First-principles data

With binary-encounter-Bethe (BEB) theory on Hartree-Fock orbitals with an ωB97M-V threshold, we obtain for gaseous Cu(OiPr) (name: isopropoxocopper) (remark: not checked against measurements; Hartree-Fock's electronic state may differ from DFT's) an electron-impact TICS at 70 eV of 12.5 Å², an electron-impact TICS at 100 eV of 12.8 Å², an electron-impact TICS at 200 eV of 11.2 Å², an electron-impact TICS at 500 eV of 7.23 Å² and an electron-impact TICS at 1000 eV of 4.59 Å². Calculations on gaseous SiHFI2 (name: fluorodiiodosilane) with binary-encounter-Bethe (BEB) theory on Hartree-Fock orbitals with an ωB97M-V threshold (remark: not checked against measurements) yield an electron-impact TICS at 70 eV of 13.5 Å², an electron-impact TICS at 100 eV of 12.6 Å², an electron-impact TICS at 200 eV of 9.48 Å², an electron-impact TICS at 500 eV of 5.37 Å² and an electron-impact TICS at 1000 eV of 3.21 Å². Calculations on gaseous NbBr3 (name: niobium tribromide) with binary-encounter-Bethe (BEB) theory on Hartree-Fock orbitals with an ωB97M-V threshold (remark: not checked against measurements; Hartree-Fock's electronic state may differ from DFT's) yield an electron-impact TICS at 70 eV of 15.7 Å², an electron-impact TICS at 100 eV of 14.8 Å², an electron-impact TICS at 200 eV of 11.2 Å², an electron-impact TICS at 500 eV of 6.38 Å² and an electron-impact TICS at 1000 eV of 3.82 Å². Calculations on gaseous GeMeF (name: fluoro(methyl)germanium) with binary-encounter-Bethe (BEB) theory on Hartree-Fock orbitals with an ωB97M-V threshold (remark: not checked against measurements) yield an electron-impact TICS at 70 eV of 7.04 Å², an electron-impact TICS at 100 eV of 6.90 Å², an electron-impact TICS at 200 eV of 5.55 Å², an electron-impact TICS at 500 eV of 3.31 Å² and an electron-impact TICS at 1000 eV of 2.02 Å². With binary-encounter-Bethe (BEB) theory on Hartree-Fock orbitals with an ωB97M-V threshold, we obtain for gaseous SiCl(OMe)2 (name: chlorodimethoxosilicon) (remark: not checked against measurements) an electron-impact TICS at 70 eV of 13.8 Å², an electron-impact TICS at 100 eV of 13.6 Å², an electron-impact TICS at 200 eV of 11.1 Å², an electron-impact TICS at 500 eV of 6.59 Å² and an electron-impact TICS at 1000 eV of 4.02 Å². With binary-encounter-Bethe (BEB) theory on Hartree-Fock orbitals with an ωB97M-V threshold, we obtain for gaseous BCl(NH2)2 (name: diaminochloroborane) (remark: not checked against measurements) an electron-impact TICS at 70 eV of 9.79 Å², an electron-impact TICS at 100 eV of 9.58 Å², an electron-impact TICS at 200 eV of 7.64 Å², an electron-impact TICS at 500 eV of 4.49 Å² and an electron-impact TICS at 1000 eV of 2.72 Å². Calculations on gaseous Ge(NH2)4 (name: tetraaminogermane) with binary-encounter-Bethe (BEB) theory on Hartree-Fock orbitals with an ωB97M-V threshold (remark: not checked against measurements) yield an electron-impact TICS at 70 eV of 13.4 Å², an electron-impact TICS at 100 eV of 13.1 Å², an electron-impact TICS at 200 eV of 10.5 Å², an electron-impact TICS at 500 eV of 6.22 Å² and an electron-impact TICS at 1000 eV of 3.78 Å². With binary-encounter-Bethe (BEB) theory on Hartree-Fock orbitals with an ωB97M-V threshold, we obtain for gaseous Sn(OH)3 (name: trihydroxotin) (remark: not checked against measurements) an electron-impact TICS at 70 eV of 8.34 Å², an electron-impact TICS at 100 eV of 8.41 Å², an electron-impact TICS at 200 eV of 7.05 Å², an electron-impact TICS at 500 eV of 4.33 Å² and an electron-impact TICS at 1000 eV of 2.67 Å². With binary-encounter-Bethe (BEB) theory on Hartree-Fock orbitals with an ωB97M-V threshold, we obtain for gaseous WCl2 (name: tungsten dichloride) (remark: not checked against measurements; Hartree-Fock's electronic state may differ from DFT's; a ground state's spin is unsure) an electron-impact TICS at 70 eV of 11.3 Å², an electron-impact TICS at 100 eV of 10.8 Å², an electron-impact TICS at 200 eV of 8.41 Å², an electron-impact TICS at 500 eV of 4.86 Å² and an electron-impact TICS at 1000 eV of 2.93 Å². With binary-encounter-Bethe (BEB) theory on Hartree-Fock orbitals with an ωB97M-V threshold, we obtain for gaseous mmp (name: 1-methoxy-2-methyl-2-propoxyl radical) (remark: not checked against measurements) an electron-impact TICS at 70 eV of 15.1 Å², an electron-impact TICS at 100 eV of 15.1 Å², an electron-impact TICS at 200 eV of 12.4 Å², an electron-impact TICS at 500 eV of 7.50 Å² and an electron-impact TICS at 1000 eV of 4.59 Å². With binary-encounter-Bethe (BEB) theory on Hartree-Fock orbitals with an ωB97M-V threshold, we obtain for gaseous AcOtBu (name: tert-butyl acetate) (remark: not checked against measurements) an electron-impact TICS at 70 eV of 16.9 Å², an electron-impact TICS at 100 eV of 16.9 Å², an electron-impact TICS at 200 eV of 13.9 Å², an electron-impact TICS at 500 eV of 8.35 Å² and an electron-impact TICS at 1000 eV of 5.11 Å². Calculations on gaseous GaMe2(NCO) (name: (isocyanato)dimethylgallium) with binary-encounter-Bethe (BEB) theory on Hartree-Fock orbitals with an ωB97M-V threshold (remark: not checked against measurements) yield an electron-impact TICS at 70 eV of 12.4 Å², an electron-impact TICS at 100 eV of 12.4 Å², an electron-impact TICS at 200 eV of 10.3 Å², an electron-impact TICS at 500 eV of 6.37 Å² and an electron-impact TICS at 1000 eV of 3.99 Å². With binary-encounter-Bethe (BEB) theory on Hartree-Fock orbitals with an ωB97M-V threshold, we obtain for gaseous Ru(allyl)Br (name: (allyl)bromoruthenium) (remark: not checked against measurements; Hartree-Fock's electronic state may differ from DFT's) an electron-impact TICS at 70 eV of 16.2 Å², an electron-impact TICS at 100 eV of 15.7 Å², an electron-impact TICS at 200 eV of 12.4 Å², an electron-impact TICS at 500 eV of 7.28 Å² and an electron-impact TICS at 1000 eV of 4.41 Å². Calculations on gaseous Te2 (name: ditellurium) with binary-encounter-Bethe (BEB) theory on Hartree-Fock orbitals with an ωB97M-V threshold (remark: not checked against measurements; its ionization threshold is unsure) yield an electron-impact TICS at 70 eV of 11.1 Å², an electron-impact TICS at 100 eV of 9.85 Å², an electron-impact TICS at 200 eV of 6.86 Å², an electron-impact TICS at 500 eV of 3.65 Å² and an electron-impact TICS at 1000 eV of 2.12 Å². Calculations on gaseous Me2SO (name: dimethyl sulfoxide) with binary-encounter-Bethe (BEB) theory on Hartree-Fock orbitals with an ωB97M-V threshold (remark: not checked against measurements) yield an electron-impact TICS at 70 eV of 10.1 Å², an electron-impact TICS at 100 eV of 9.97 Å², an electron-impact TICS at 200 eV of 8.06 Å², an electron-impact TICS at 500 eV of 4.79 Å² and an electron-impact TICS at 1000 eV of 2.91 Å². Calculations on gaseous GeCl2(OMe) (name: dichloro(methoxo)germanium) with binary-encounter-Bethe (BEB) theory on Hartree-Fock orbitals with an ωB97M-V threshold (remark: not checked against measurements) yield an electron-impact TICS at 70 eV of 12.9 Å², an electron-impact TICS at 100 eV of 12.6 Å², an electron-impact TICS at 200 eV of 9.96 Å², an electron-impact TICS at 500 eV of 5.82 Å² and an electron-impact TICS at 1000 eV of 3.52 Å². With binary-encounter-Bethe (BEB) theory on Hartree-Fock orbitals with an ωB97M-V threshold, we obtain for gaseous BFBr (name: bromofluoroboron) (remark: not checked against measurements) an electron-impact TICS at 70 eV of 6.36 Å², an electron-impact TICS at 100 eV of 6.18 Å², an electron-impact TICS at 200 eV of 4.93 Å², an electron-impact TICS at 500 eV of 2.93 Å² and an electron-impact TICS at 1000 eV of 1.79 Å². Calculations on gaseous PH2(SiH3) (name: (silyl)phosphine) with binary-encounter-Bethe (BEB) theory on Hartree-Fock orbitals with an ωB97M-V threshold (remark: not checked against measurements) yield an electron-impact TICS at 70 eV of 8.75 Å², an electron-impact TICS at 100 eV of 8.09 Å², an electron-impact TICS at 200 eV of 5.94 Å², an electron-impact TICS at 500 eV of 3.28 Å² and an electron-impact TICS at 1000 eV of 1.94 Å². With binary-encounter-Bethe (BEB) theory on Hartree-Fock orbitals with an ωB97M-V threshold, we obtain for gaseous As(OEt) (name: ethoxoarsenic) (remark: not checked against measurements) an electron-impact TICS at 70 eV of 10.5 Å², an electron-impact TICS at 100 eV of 10.1 Å², an electron-impact TICS at 200 eV of 8.01 Å², an electron-impact TICS at 500 eV of 4.69 Å² and an electron-impact TICS at 1000 eV of 2.84 Å². With binary-encounter-Bethe (BEB) theory on Hartree-Fock orbitals with an ωB97M-V threshold, we obtain for gaseous TeMe(SMe) (name: (methanethiolato)(methyl)tellurium) (remark: not checked against measurements) an electron-impact TICS at 70 eV of 14.8 Å², an electron-impact TICS at 100 eV of 13.9 Å², an electron-impact TICS at 200 eV of 10.4 Å², an electron-impact TICS at 500 eV of 5.82 Å² and an electron-impact TICS at 1000 eV of 3.46 Å². Calculations on gaseous Ni(CO)3(PF3) (name: tricarbonyl(trifluorophosphine)nickel) with binary-encounter-Bethe (BEB) theory on Hartree-Fock orbitals with an ωB97M-V threshold (remark: not checked against measurements; its ionization threshold is unsure; Hartree-Fock's electronic state may differ from DFT's) yield an electron-impact TICS at 70 eV of 14.1 Å², an electron-impact TICS at 100 eV of 15.2 Å², an electron-impact TICS at 200 eV of 14.1 Å², an electron-impact TICS at 500 eV of 9.54 Å² and an electron-impact TICS at 1000 eV of 6.14 Å². With binary-encounter-Bethe (BEB) theory on Hartree-Fock orbitals with an ωB97M-V threshold, we obtain for gaseous Mo(NtBu)Br2 (name: dibromo(tert-butylimido)molybdenum) (remark: not checked against measurements; Hartree-Fock's electronic state may differ from DFT's) an electron-impact TICS at 70 eV of 23.6 Å², an electron-impact TICS at 100 eV of 22.8 Å², an electron-impact TICS at 200 eV of 17.9 Å², an electron-impact TICS at 500 eV of 10.4 Å² and an electron-impact TICS at 1000 eV of 6.30 Å². With binary-encounter-Bethe (BEB) theory on Hartree-Fock orbitals with an ωB97M-V threshold, we obtain for gaseous SiH(NSi2H6) (name: (disilylamido)hydridosilicon) (remark: not checked against measurements) an electron-impact TICS at 70 eV of 13.6 Å², an electron-impact TICS at 100 eV of 12.7 Å², an electron-impact TICS at 200 eV of 9.55 Å², an electron-impact TICS at 500 eV of 5.36 Å² and an electron-impact TICS at 1000 eV of 3.18 Å². Calculations on gaseous GeHFCl (name: chlorofluorogermyl radical) with binary-encounter-Bethe (BEB) theory on Hartree-Fock orbitals with an ωB97M-V threshold (remark: not checked against measurements) yield an electron-impact TICS at 70 eV of 7.18 Å², an electron-impact TICS at 100 eV of 7.04 Å², an electron-impact TICS at 200 eV of 5.65 Å², an electron-impact TICS at 500 eV of 3.35 Å² and an electron-impact TICS at 1000 eV of 2.04 Å².